tetragonal MgS (P4$_{2}$/mnm), (101) surface plane, 10.5 Å film by r2SCAN meta-GGA => surface energy γ 0.69 J/m2
alpha-TiCu$_{4}$, (100) surface plane, 8.7 Å film by OFR2 (remark: doubtful: it includes the strain energy of another functional's geometry) => surface energy γ 2.25 J/m2
tetragonal Ni$_{4}$Zn (I4/m), (110) surface plane, 7.8 Å film by r2SCAN meta-GGA (remark: doubtful) => surface energy γ 2.64 J/m2
orthorhombic Cd$_{2}$HgS$_{2}$Se (Cmc2$_{1}$), (100) surface plane, 12.6 Å film by SevenNet-l3i5 (machine-learned potential) => surface energy γ 0.29 J/m2